DFT results

potassium bismuth tungstate (KBiW2O8) (C2/c, No. 15) by r²SCAN -> Froehlich coupling parameter of the electron polaron 4.18, Eb (electron polaron) 232 meV, hole Fröhlich coupling constant 3.24, binding energy of the hole polaron 176 meV, hole polaron effective mass 2.3 m0, average LO phonon energy 52 meV
Cs4SnO4 (P21/c) by r²SCAN+rVV10 and r²SCAN -> Froehlich coupling parameter of the electron polaron 2.92, Eb (electron polaron) 92 meV, m*_pol (electron) 0.69 m0, average LO phonon energy 30 meV
danburite (CaSi2B2O8) by r²SCAN -> Froehlich coupling parameter of the electron polaron 2.32, Eb (electron polaron) 194 meV, m*_pol (electron) 0.86 m0, hole Fröhlich coupling constant 11.7, average LO phonon energy 81 meV
LaCuOS (P4/nmm) by r²SCAN -> Froehlich coupling parameter of the electron polaron 1.63, Eb (electron polaron) 69 meV, m*_pol (electron) 0.91 m0, hole Fröhlich coupling constant 2.09, binding energy of the hole polaron 89 meV, hole polaron effective mass 1.7 m0
Rb2Ga2P2S9 (Pmn21) by r²SCAN+rVV10 and r²SCAN -> Froehlich coupling parameter of the electron polaron 4.65, Eb (electron polaron) 96 meV, hole Fröhlich coupling constant 4.95, binding energy of the hole polaron 111 meV, average LO phonon energy 20 meV
VSrTlO4 (P2_12_12_1, No. 19) by r²SCAN -> Froehlich coupling parameter of the electron polaron 5.57, hole Fröhlich coupling constant 4.79, binding energy of the hole polaron 196 meV, average LO phonon energy 38 meV
double perovskite ReBa2LiO6 by r²SCAN -> Froehlich coupling parameter of the electron polaron 3.11, Eb (electron polaron) 195 meV, m*_pol (electron) 2.1 m0, hole Fröhlich coupling constant 5.17, binding energy of the hole polaron 335 meV, average LO phonon energy 60 meV
pseudocubic cadmium indium selenide by r²SCAN+rVV10 and r²SCAN -> Froehlich coupling parameter of the electron polaron 0.510, Eb (electron polaron) 12 meV, m*_pol (electron) 0.16 m0, average LO phonon energy 23 meV